First-principles data

Q: What does r²SCAN+rVV10 give for LuCoSn (Pnma)?
A: The density is 10.00 g/cm³, the energy above competing phases is 6 meV/atom, the cohesive energy is 4.82 eV/atom and the states at Fermi level is 0.61 per eV per atom.

Q: What does DFT (r2SCAN) give for Ca2Ge3O8 (C2/m)?
A: The density is 4.66 g/cm³, the energy above competing phases is 15 meV/atom and the cohesive energy is 5.30 eV/atom.

Task: estimate the DFT (r2SCAN) result for Mn2Fe (I4/mmm).
Answer: density 6.78 g/cm³, energy above competing phases 78 meV/atom, cohesive energy 3.63 eV/atom and states at Fermi level 0.54 per eV per atom

Task: estimate the r²SCAN+rVV10 result for Mg(ClO4)2 (P21/c).
Answer: density 2.70 g/cm³, energy above competing phases 65 meV/atom and cohesive energy 3.07 eV/atom
Experimentally, Mg(ClO4)2 (P21/c) has a density of 2.6 g/cm³ (anhydrous).

Q: What does r²SCAN+rVV10 give for Bi10Te3 (R-3m)?
A: The density is 8.94 g/cm³, the energy above competing phases is 6 meV/atom, the cohesive energy is 2.64 eV/atom and the states at Fermi level is 0.06 per eV per atom.

Q: What does DFT (r2SCAN) give for ZrNi5B2 (Immm)?
A: The density is 8.08 g/cm³, the energy above competing phases is 24 meV/atom, the cohesive energy is 5.63 eV/atom and the states at Fermi level is 0.39 per eV per atom.

Task: estimate the vdW-DF-cx result for 4H-SnS2.
Answer: density 4.44 g/cm³ and energy above competing phases -48 meV/atom
In the lab, SnS2 (hexagonal, P-3m1) shows a density of 4.5 g/cm³.

Q: What does DFT (r2SCAN) give for NaCuSn3 (I4mm)?
A: The density is 5.86 g/cm³, the cohesive energy is 3.01 eV/atom and the states at Fermi level is 0.237 per eV per atom.

Task: estimate the r²SCAN+rVV10 result for Li3InBi2 (P-3m1).
Answer: density 7.07 g/cm³, energy above competing phases 43 meV/atom, cohesive energy 2.48 eV/atom and states at Fermi level 0.32 per eV per atom

Q: What does r²SCAN+rVV10 give for HoScTe (P4/nmm)?
A: The density is 7.60 g/cm³, the energy above competing phases is -8 meV/atom and the states at Fermi level is 0.43 per eV per atom.

Task: estimate the DFT (PBEsol) result for Ta3W2 (I4/mmm).
Answer: density 18.07 g/cm³, energy above competing phases 2 meV/atom and states at Fermi level 0.87 per eV per atom

Task: estimate the r²SCAN+rVV10 result for LaCuI (C2/m).
Answer: density 5.94 g/cm³, energy above competing phases 10 meV/atom, cohesive energy 4.19 eV/atom and states at Fermi level 0.25 per eV per atom

Task: estimate the r²SCAN+U+rVV10 result for Rb2V3O8 (P4bm).
Answer: density 3.48 g/cm³ and energy above competing phases -11 meV/atom

Q: What does DFT (r2SCAN) give for InGaN2 (I-42d)?
A: The density is 6.62 g/cm³, the energy above competing phases is 33 meV/atom and the cohesive energy is 4.05 eV/atom.

Task: estimate the DFT (r2SCAN) result for Y7MnAl24O48 (P1).
Answer: density 4.09 g/cm³, energy above competing phases 58 meV/atom and cohesive energy 6.55 eV/atom

Task: estimate the r²SCAN+rVV10 result for Ag2BiCuSe4 (I-42m).
Answer: density 6.41 g/cm³, energy above competing phases 121 meV/atom, cohesive energy 3.10 eV/atom and states at Fermi level 0.59 per eV per atom

Q: What does r²SCAN+rVV10 give for NaGaSi2O6 (C2/c)?
A: The density is 3.93 g/cm³, the energy above competing phases is -43 meV/atom and the cohesive energy is 5.81 eV/atom.

Task: estimate the DFT (r2SCAN) result for Ti2Pt (I4/mmm).
Answer: density 10.15 g/cm³, energy above competing phases 52 meV/atom, cohesive energy 5.76 eV/atom and states at Fermi level 0.52 per eV per atom

Task: estimate the DFT (r2SCAN) result for Na2Ag2Zn15 (R-3m).
Answer: density 6.82 g/cm³, energy above competing phases 25 meV/atom, cohesive energy 1.64 eV/atom and states at Fermi level 0.23 per eV per atom

Task: estimate the DFT (r2SCAN) result for Hf2GaN (P63/mmc).
Answer: density 11.90 g/cm³, cohesive energy 6.30 eV/atom and states at Fermi level 0.287 per eV per atom

Q: What does DFT (r2SCAN) give for Pd6Cu7 (I4/mmm)?
A: The density is 10.55 g/cm³, the energy above competing phases is 1 meV/atom, the cohesive energy is 4.11 eV/atom and the states at Fermi level is 0.32 per eV per atom.

Q: What does r²SCAN+U give for perovskite LuGaO3 (Pnma)?
A: The density is 9.12 g/cm³ and the energy above competing phases is 35 meV/atom.
Experimentally, LuGaO3 (phase not stated) has a density of 8.8 g/cm³.

Task: estimate the r²SCAN+rVV10 result for zinc-blende CdTe (F-43m).
Answer: density 5.72 g/cm³ and cohesive energy 2.42 eV/atom
Experimentally, it has a density of 5.85 g/cm³ (300 K) and a cohesive energy of 2.08 eV per atom (β, 298 K).

Task: estimate the DFT (r2SCAN) result for MnAl3 (P-3m1).
Answer: density 3.81 g/cm³, energy above competing phases 19 meV/atom, cohesive energy 3.71 eV/atom and states at Fermi level 0.37 per eV per atom
In the lab, MnAl3 (phase not stated) shows a density of 3.896 g/cm³ (X-ray).

Task: estimate the r²SCAN+U result for CeMoO4 (C2/c).
Answer: density 6.59 g/cm³ and energy above competing phases 59 meV/atom

Task: estimate the DFT (r2SCAN) result for Tl2S3 (P61).
Answer: density 5.93 g/cm³, energy above competing phases 126 meV/atom and cohesive energy 2.74 eV/atom

Task: estimate the r²SCAN+rVV10 result for FeZrCl6 (P-31c).
Answer: density 3.05 g/cm³, energy above competing phases -10 meV/atom and cohesive energy 4.14 eV/atom

Task: estimate the r²SCAN+U+rVV10 result for Ba16MgMn7I48 (P-1).
Answer: density 5.02 g/cm³ and energy above competing phases 3 meV/atom

Task: estimate the DFT (r2SCAN) result for KPrO2 (R-3m).
Answer: density 4.84 g/cm³ and energy above competing phases -118 meV/atom

Task: estimate the r²SCAN+rVV10 result for AgBi5Nb4O18 (Cm).
Answer: density 8.07 g/cm³, energy above competing phases 2 meV/atom and cohesive energy 5.51 eV/atom

Task: estimate the DFT (PBEsol) result for Zr2TaGe2 (P4/mbm).
Answer: density 9.43 g/cm³, energy above competing phases 13 meV/atom and states at Fermi level 0.39 per eV per atom

Q: What does r²SCAN+rVV10 give for SrSn3Se4 (R-3m)?
A: The density is 5.63 g/cm³, the energy above competing phases is 66 meV/atom and the cohesive energy is 3.78 eV/atom.